formula  symmetry  method  density of electronic states g(E) within roughly 0.4 eV on either side of the Fermi level [states/eV per atom]  spin polarization around the Fermi energy [%]  largest atomic spin magnetic moment [μB]
As3 Cl3 Mn2 P2  P31m, trigonal  GGA-PBE  0.212  17.06  3.899